Computed values

When a neutral missing C atom (v_C) (5-fold site) in RbC (space group Pnma, orthorhombic) (cell size N_atoms = 32) is calculated with hybrid DFT (HSE06) (remark: doubtful: two programs disagree under PBEsol), the largest spin moment on one atom is 1.561 μB. We ran DFT (PBEsol) on the (0 1 0) EuH2 surface (space group Pnma, orthorhombic) (thickness t = 3.6 Å) and found that its largest spin moment on one atom is 6.625 μB. We ran DFT (r2SCAN) on CrLi2O2F (space group P-3m1, trigonal) (remark: not the ground state) and found that its largest spin moment on one atom is 2.581 μB. When CsCuF3 (space group P4/mbm) is calculated with hybrid DFT (HSE06), the largest spin moment on one atom is 0.826 μB.